SrPbTi2O6 (P4/mmm) (-1% biaxial strain in the (001) plane) was studied in r2SCAN, where its lattice constant a equals 3.886 Å, its lattice constant c equals 7.915 Å, its density equals 6.759 g/cm³, its mean distance to the nearest neighbour equals 2.111 Å, its shortest distance from Pb to its first shell of neighbours equals 2.748 Å and its longest distance from Pb to its first shell of neighbours equals 2.801 Å.

TaVN$_{2}$ (tantalum vanadium nitride) (#44) was studied in PBE, where its lattice constant a equals 2.875 Å, its lattice constant b equals 5.551 Å, its lattice constant c equals 4.940 Å, its density equals 10.95 g/cm³ and its mean distance to the nearest neighbour equals 2.140 Å.

B2 NiAl (Pm-3m) (at 12 GPa) was studied in r2SCAN, where its lattice constant a equals 2.805 Å, its density equals 6.445 g/cm³, its mean distance to the nearest neighbour equals 2.429 Å, its shortest distance from Ni to its first shell of neighbours equals 2.429 Å, its longest distance from Ni to its first shell of neighbours equals 2.429 Å and its change in volume equals -5.793 %. In the lab, NiAl (B2 (CsCl type), Pm-3m) at ambient pressure shows a = 2.887 Å (stoichiometric). In the lab, NiAl (Pm-3m) at ambient pressure shows a density of 5.86 g/cm³.

Within PBEsol, face-centered cubic Ni is found to have a lattice constant a of 3.463 Å, a density of 9.386 g/cm³ and a mean distance to the nearest neighbour of 2.449 Å. Experiment gives it a = 3.517 Å (fcc) and a density of 8.902 g/cm³ (99.95% pure).